Calculated properties

Formula  Case  Theory  Remark  Segregation energy from the same sort of site in bulk Al3Sc (negative if bound) (most stable site) [eV]
Σ5 (310)[001] symmetric tilt grain boundary of Cu3Au-type Al3Sc with substitutional Mg on Sc sites  solute concentration per unit boundary area: 0.95 nm⁻²  GGA-PBEsol  not checked against measurements  -1.03